DFT results

At the RPBE ΔSCF on r2SCAN+rVV10 geometries level, a surface Cu atom (bonded to H and 8 Cu, and to Si of the adsorbate; 0.1 Å above the adsorbate-free surface's top heavy atom; one of 2 alike) beside the adsorbed product of the step SiH2Cl2 → SiH2Cl* + Cl* on bare (100)-oriented copper surface (coverage = 0.99/nm2) (remark: its lab check passed, but had no case like this; the product may have lower forms) shows a Cu 2p3/2 binding energy (referenced to the Fermi level, calibrated to one measured line) of 933.04 eV and a Cu 2p3/2 relative binding energy (substrate line set to zero) of 0.23 eV.